First-principles data

Compound; Space group; Functional; Field gradient Vzz (Cu) [×10²¹ V/m²]; Field gradient's asymmetry (Cu); Quadrupole coupling size (Cu) [MHz]; Highest NQR line (Cu) [MHz]; Field gradient Vzz (As) [×10²¹ V/m²]; Field gradient's asymmetry (As)
tetragonal La2Cu2AsO2Se; P4mm; r2SCAN meta-GGA; -1.27; 0.99; 6.76; 3.89; -13.3; 0.00